Simulation summary

1. initial complex formed between Sc(CH3O)Cl2 and CH3OH in the gas phase before protolytic cleavage to Sc(CH3O)2Cl and HCl, total electron spin 0: ωB97X-D3(BJ) entropy relative to the separated reactants at 298 K and 1 bar -146.2 J/(mol K), Hirshfeld charge of the first reactant fragment -0.28 e
2. GaAs(110), with one OH on each top Ga and one H on each top As, reaction O-H* + Si2Cl6 → O-Si(SiCl3)Cl2* + HCl (first ligand exchange; SiCl3 = trichlorosilyl), 1.35 nm² cell: HSE06-D3(BJ)//r2SCAN+rVV10 (remark: r2SCAN+rVV10 missed its lab check on barriers; a lower path may exist) ΔE‡ (from the adsorbed state) 0.18 eV, relative energy of the transition state (zero = separated reactants) -0.58 eV, energy barrier of the reverse surface reaction, from adsorbed products 0.69 eV, overall kinetic barrier for reaction and desorption (largest cumulative climb between any state and a later one) 0.23 eV
3. PdSi (Pnma), free-standing [001] NW (diameter 0.43 nm), 6 atoms/cell, cell formula Pd3Si3: r2SCAN meta-GGA (remark: partly reconstructed from the ideal cut) electronic DOS per atom at the Fermi energy (smearing applied, Fermi energy in the bandgap) 0.000 states/(eV atom)
4. amorphous In-Ga oxide (In:Ga = 1:1), O atom (bonded to 2 In and 1 Ga at 1.86 to 2.16 Å), defect-free, quenched sample 6: LAK on r2SCAN geometries (remark: such values missed their lab check; a learned potential made the glass) ¹⁷O NMR quadrupolar coupling parameter C_Q -2.88 MHz
5. h-BN (P63/mmc), Si on B's site next to interstitial H, at the measured lattice, charge +1, spin 1/2, about Cs symmetry, nucleus: N with 2 B at 1.43 to 1.44 Å and 1 Si at 1.69 Å, 1.69 Å from the atom with the most spin, mean of 2 alike: HSE06 hybrid DFT (remark: this charge is never the stable one) smallest-magnitude principal value of the ¹⁴N hyperfine tensor 11.3 MHz, principal component of A(¹⁴N) with the second-largest magnitude 11.6 MHz, largest-magnitude principal value of the ¹⁴N hyperfine tensor 20.7 MHz, core-polarization correction to the ¹⁴N Fermi-contact hyperfine coupling -2.64 MHz
6. Sb2Te3, lattice Te atom given an initial recoil energy, tetradymite, 6 × Sb coordination, 140-atom box at 0 K, r2SCAN+rVV10 equilibrium lattice, recoil about 3° off [11-20] and 45° off a bond, impact parameter 0.2 Å to the Te atom 4.3 Å downstream: r2SCAN molecular dynamics (remark: not checked against measurements; may depend on the cell's size, as an interstitial ended nearer an image of its vacancy) Ed (any lasting lattice damage) 21.6 eV, Ed (Frenkel defect, not necessarily of the primary knock-on atom) 21.6 eV
7. H at an interstitial site in amorphous Sn-Zn oxide (Sn:Zn = 1:2 at. ratio), sample #2, 154 atoms: HISS (remark: a learned potential made the glass; not checked against measurements; corrected for the glass's own relaxation) position of the (+1/-1) defect level below the bottom of the conduction band (energetically most favourable site for each charge, hydride centres only at -1) -0.46 eV, defect level +1/-1 below EC (positive = below the CBM), with each charge state at its minimum-energy site -0.14 eV
8. bare anatase TiO2(101), C atom (in C2H6N; bonded to 3 H and N; one of 2 alike) of the adsorbed product of the step Ta(NMe2)5 → Ta(NMe2)4* + NMe2*, coverage 0.86 per nm²: r2SCAN on r2SCAN+rVV10 geometries (remark: the product may have lower forms) Bader atomic charge q(C) in the electronic ground state 0.38 e, Bader charge on core-ionised C, counting the hole's positive charge -0.74 e, change in adsorbate Bader electron population from the ground state to the core-hole state (overestimates electron transfer) 0.27, highest minus lowest initial-state C 1s core-level shift (CLS) among like atoms 0.07 eV
9. Si3H8* on Co/Si-terminated CoSi(100) with 1.9 EtCp/nm², A = 1.56 nm²: r2SCAN+rVV10//rev-vdW-DF2 (remark: the same calculation in rev-vdW-DF2 missed its lab check on clean surfaces; it may split as it lands; the slab's lower magnetic state isn't used) surface binding energy of the adsorbate, Eb (negative if bound) -3.38 eV
10. gaseous Fe(CO)4(SMe2), name: tetracarbonyl(dimethyl sulfide)iron: G0W0@ωB97X-D3(BJ)//ωB97X-D3(BJ) (remark: not checked against measurements) binding energy of occupied level 19, counted from the highest, with levels of like energy grouped 23.7 eV, binding energy of occupied level 20, counted from the highest, with levels of like energy grouped 26.1 eV, binding energy of occupied level 21, counted from the highest, with levels of like energy grouped 34.2 eV
11. bare β-Ga2O3 (010) surface, C atom (bonded to 3 H and C; one of 2 alike) of intact adsorbed iPrOH, 0.73 nm⁻² coverage: r2SCAN ΔSCF on r2SCAN+rVV10 geometries (remark: its lab check passed, but had no case like this; the surface is metastable, as it has a lower form) C 1s core-level binding energy (CLBE, from the surface's pre-adsorption vacuum level, aligned to one measured peak) 290.74 eV
12. initially bare Ge(100), with buckled dimers (p(2×2)), then modified (added O: 1.6 per nm²), recoil ejection of O from the surface, kick along the outward normal to the O atom, which has 2 O-Ge bonds to the surface and lies 0.10 Å below the highest atom, 1.28 nm² cell at 0 K, one trajectory after a recoil of 7.325 eV: r2SCAN molecular dynamics restoring force on O at 5.93 fs 4.64 eV/Å, restoring force on O at 13.09 fs 4.68 eV/Å, restoring force on O at 22.77 fs 1.22 eV/Å, restoring force on O at 34.34 fs 0.78 eV/Å, restoring force on O at 47.28 fs 0.45 eV/Å, restoring force on O at 63.71 fs 0.22 eV/Å
13. reaction cyclo[C(CH3)(Si)CHCHCHCH]* → (MeCp)* + Si* on Sc/Si-terminated ScSi(010) (axes c < a < b): RPBE//rev-vdW-DF2 (remark: not checked against measurements) ΔE_rxn (species adsorbed separately) -1.67 eV
14. Cl on O's site in amorphous In-Zn oxide (In:Zn = 1:2), at an O site originally bonded to Zn at 1.96 Å, Zn at 2.03 Å, In at 2.06 Å, In at 2.46 Å: DD-PBE0 (remark: a learned potential made the glass; not checked against measurements; one site in one model; includes a lasting rearrangement of the glass) Fermi level, counted upwards from the conduction band minimum, at which the ion takes two electrons and parts into a neutral O vacancy and a distant ion (charge +1) 0.25 eV
15. glassy ZrSiO4, one Ar atom, at one cell's bottleneck, in a ring of 3 Zr, 4 Si and 7 O atoms, centred 1.46 Å from the nearest atom of the undisturbed glass, closest contact Ar to O 2.47 Å: transition-state theory on r2SCAN+rVV10 (remark: not checked against measurements; a learned potential made the glass; bonds of the glass change; uncertain by an order of magnitude or more; a real film may be far more permeable) log10 permeability coefficient (mol m⁻¹ s⁻¹ Pa⁻¹) for that cell at 25 °C, dilute gas -65.0, log10 permeability coefficient (mol m⁻¹ s⁻¹ Pa⁻¹) for that cell at 200 °C, dilute gas -46.3, log10 permeability coefficient (mol m⁻¹ s⁻¹ Pa⁻¹) for that cell at 400 °C, dilute gas -36.8, log10 permeability coefficient (mol m⁻¹ s⁻¹ Pa⁻¹) for that cell at 900 °C, dilute gas -27.2
16. NH3* → NH2* + H* on Ru(0001) with 3.1 nm⁻² of preadsorbed N,N'-dimethylacetamidinate, 1.59 nm² cell, Me-amd: N,N'-dimethylacetamidinate: rev-vdW-DF2 (remark: this method missed its lab check on clean surfaces' barriers; the clean surface's cell may differ in width) transition-state energy relative to that on the clean surface, both referenced to the gas phase 0.62 eV
17. SiH4(ads) → SiH3(ads) + H(ads) on Ir(211) with 1.6 nm⁻² of preadsorbed hexafluoroacetylacetonate, 1.82 nm² cell, hfac: hexafluoroacetylacetonate: RPBE//rev-vdW-DF2 (remark: it may split as it lands; the saddle is mainly another motion than the bond's breaking; a reactant or product has no intact minimum; the reactant is unbound in this method, so this means little) intrinsic activation energy of the surface step, from the adsorbed reactant 0.77 eV
18. (CH3)2NNH2* dissociation to CH3N(CH2)NH2* and H* on the Rh(111) surface at a Cp precoverage of 1.9 nm⁻², A = 1.57 nm²: optB88-vdW//rev-vdW-DF2 (remark: the same calculation in rev-vdW-DF2 missed its lab check on clean surfaces' barriers) intrinsic activation energy of the surface step, from the adsorbed reactant 0.84 eV
19. In at the Σ9 (111)/(-1-15)[1-10] asymmetric tilt grain boundary in fcc Cu, substituting for Cu 1.2 Å from the boundary plane, one solute atom per 1.00 nm²: r2SCAN meta-GGA (remark: this method missed its lab check) segregation energy relative to a substitutional site in bulk Cu (negative = favorable segregation) -0.41 eV
20. amorphous MgSiO3, reaction Mg-O + NH3 → Mg-NH2 + H-O of one molecule with one Mg-O bond, at one 1.97 Å bond picked for a low transition state, with the attacked Mg bonded to 4 O, and the leaving O to 1 Si and 2 Mg at angles of 91° and 141° to the bond: rev-vdW-DF2 on r2SCAN+rVV10 geometries (remark: barely checked against measurements; a learned potential made the glass; other bonds change too; probably about 0.2 eV too low, to judge by coupled cluster on molecules; the search is unsure in glasses with a metal; the attacked bond doesn't fully break) reaction barrier measured from the free molecule and the empty glass 0.87 eV, transition-state energy above the molecule's lowest state beside the bond 1.60 eV
21. amorphous InGaZnO4 of low density (5.53 g/cm³), H atom (neighbours Zn at 1.72 Å (which has 3 O), In at 1.96 Å (4 O); nearest O at 2.44 and 2.46 Å) at an O vacancy with one H 2.2 Å away (charge -1; as H on metal; the missing O was bonded to 2 In and 1 Ga; the metals nearest to the vacant site are In at 1.4 Å, In at 1.9 Å, Ga at 2.9 Å, Zn at 3.0 Å and Ga at 3.1 Å): LAK on r2SCAN geometries (remark: such values missed their lab check, which had only other elements; a learned potential made the glass; it may ionize in a larger cell; metals trap two of the electrons, and in HSE06 such forms are almost never as stable as charge +1) ²H quadrupole coupling C_Q (eQV_zz/h) -0.037 MHz, EFG tensor asymmetry 0.69
22. amorphous HfSiO4, reaction Hf-O + CH3OH → Hf-OCH3 + H-O of one molecule with one Hf-O bond, lowest found in a search over such bonds: PBE0-D3(BJ) on r2SCAN+rVV10 geometries (remark: the same calculation in r2SCAN+rVV10 missed its lab check on reaction energies; a learned potential made the glass; the search is unsure in glasses with a metal; the attacked bond doesn't fully break) overall reaction energy from the free gas molecule and guest-free glass to the product (negative if downhill) -1.35 eV
23. non-polar orthorhombic (Pbcn) HfO2 with Al on 12.5% of the cation sites, Si on 6.25% of the cation sites and compensating vacancies on 3.12% of the O sites, stress-free, one quasi-random Hf26Al4Si2O62 cell: DFT (PBEsol) (remark: not checked against measurements) ΔE vs. Pca2_1 -21.1 meV per formula unit
24. monoclinic HfO2 (P2_1/c), La_Hf–Lu_Hf, charge -1, spin 1/2, about C1 symmetry, nucleus: O with 3 Hf at 2.13 to 2.21 Å and 1 La at 2.43 Å, 4.45 Å from the atom with the most spin: PBEsol on HSE06 geometries (remark: this charge is never the stable one) isotropic hyperfine parameter a for ¹⁷O -2.82 MHz, ¹⁷O anisotropic hfi parameter (A∥ − a)/2 -3.68 MHz, CQ(¹⁷O) 0.77 MHz, atomic spin population (Voronoi partitioning) 0.023 electrons